DFT results

We ran rev-vdW-DF2//r2SCAN+rVV10 on SF4 adsorbed on hydroxylated m-ZrO2(-111), 4.5 bridging OH nm⁻² (coverage 0.75 per nm², reacted: split into SF3 (on O and Zr) and F (on Zr), 1 S-F bond opened) (remark: not checked against measurements; other products may be lower) and found that its reactive adsorption energy relative to the gas-phase molecule (negative = exothermic) is -1.24 eV.

When AlMe2Cl adsorbed on β-Si3N4(0001) with 6.0 Cl and 6.0 NH per nm² (coverage 0.67 per nm², reacted: split into AlCH3Cl2 (with Cl from the surface, unbound) and CH3 (on Si), 1 Al-C bond opened) is calculated with r2SCAN+rVV10 (remark: not checked against measurements; counts from the monomer, though the vapour can be largely dimers; other products may be lower), the reactive adsorption energy relative to the gas-phase molecule (negative = exothermic) is -1.16 eV.

When PH3/Ru(0001), clean surface (coverage 0.99 per nm², reacted: split into P (on Ru) and 3 × H (on Ru), 3 P-H bonds opened) is calculated with rev-vdW-DF2 (remark: the same calculation in r2SCAN+rVV10 missed its lab check; other products may be lower), the reactive adsorption energy relative to the gas-phase molecule (negative = exothermic) is -3.95 eV.

When SOCl2 adsorbed on bare NiAl(110) (coverage 1.08 per nm², reacted: split into SO (on Al and Ni) and 2 × Cl (on Al and Ni), 2 S-Cl bonds opened) is calculated with vdW-DF2 (remark: the same calculation in r2SCAN+rVV10 missed its lab check; other products may be lower), the reactive adsorption energy relative to the gas-phase molecule (negative = exothermic) is -4.32 eV.